HSE06 predicts that a neutral S-on-Ni antisite in NiAsS in P213 (24-atom cell) has a density of states within about 0.4 eV of the Fermi level of 0.356 states/eV per atom. PBEsol gives In$_3$ZrSc$_{12}$ in P4/mmm, No. 123 a density of states within about 0.4 eV of the Fermi level of 1.371 states/eV per atom. HSE06 predicts that Al at the Si position (9-fold site) in Ir$_2$TaZrSi$_2$ in P2$_1$/m, No. 11 (1 out of 8) has a density of states within about 0.4 eV of the Fermi level of 0.371 states/eV per atom. HSE06 predicts that Pb substituting for Bi in Pd3AuBi2Sb6 in R-3 (1 in 8) has a density of states within about 0.4 eV of the Fermi level of 0.351 states/eV per atom. r²SCAN+D3(BJ) predicts that monoclinic WVS2Se2 in Pm has a density of states within about 0.4 eV of the Fermi level of 0.184 states/eV per atom, a spin polarisation near the Fermi level of -43.82 % and a largest spin moment on one atom of 0.971 μB. HSE06 predicts that Ga at the Co position in ZrCo$_2$Si$_2$ in I4/mmm, No. 139 (1 out of 10) has a density of states within about 0.4 eV of the Fermi level of 0.331 states/eV per atom. rev-vdW-DF2 predicts that NiBi2 in Pa-3 has a density of states within about 0.4 eV of the Fermi level of 0.569 states/eV per atom. vdW-DF3-opt1 predicts that LiBa3Ru2O9 in P-3m1 has a density of states within about 0.4 eV of the Fermi level of 0.622 states/eV per atom. rVV10 gives an I dopant on a Se site (I_Se) in Hf1 S2 Se2 Ta1 in No. 164 (1 in 8) a density of states within about 0.4 eV of the Fermi level of 0.347 states/eV per atom. MS-B86bl predicts that AuPd$_2$Fe in P4/mmm, No. 123 has a density of states within about 0.4 eV of the Fermi level of 0.625 states/eV per atom, a spin polarisation near the Fermi level of -54.13 % and a largest spin moment on one atom of 3.229 μB. PBEsol gives Ag substituting for Cu in SrAu2Cu in R-3m (1 in 8) a density of states within about 0.4 eV of the Fermi level of 0.303 states/eV per atom. r2SCAN gives Rh at the Zr position in AlB2-type zirconium boride (1 out of 8) a density of states within about 0.4 eV of the Fermi level of 0.219 states/eV per atom.